- initially bare cubic TaN(100), then modified (added Cl: 5.2 per nm²), recoil ejection of Cl from the surface, PKA: outermost Cl with 1 Cl–Ta bond to the surface, E_PKA = 4.47 eV, direction: outward normal, cell: 0.77 nm², temperature: 0 K, one trajectory: r²SCAN molecular dynamics attractive force drawing Cl back to the surface after 10.61 fs 2.46 eV/Å, attractive force drawing Cl back to the surface after 23.85 fs 2.07 eV/Å, attractive force drawing Cl back to the surface after 40.07 fs 1.28 eV/Å, attractive force drawing Cl back to the surface after 59.72 fs 0.68 eV/Å, attractive force drawing Cl back to the surface after 82.17 fs 0.31 eV/Å